Crystal	System	Functional	Remark	log₁₀ of the uptake rate on bare Si relative to that on SiO2 (T = 250 °C)	log₁₀ of the uptake rate on bare Si relative to that on SiO2 (T = 400 °C)	log₁₀ of the uptake rate on bare Si relative to that on SiO2 (T = 550 °C)
bare (100) face of silicon (asymmetric dimers, p(2×2) periodicity) versus noncrystalline SiO2 carrying 4.1 OH groups per square nanometre	initial uptake of SnCl4 with no inhibitor, gas-phase precursor at a pressure of 10 Pa	transition-state theory on HSE06-D3(BJ)//r2SCAN+rVV10 (no better than guessing on published processes)	r2SCAN+rVV10 missed its lab check on sticking probabilities; first steps on ideal surfaces, not a film's selectivity; one patch of a glass that a learned potential made; the slab has a lower form; this approach missed its lab check on selectivity; uptake on SiO2 may be too low; uptake on bare Si may be too high	4.6	4.5	4.4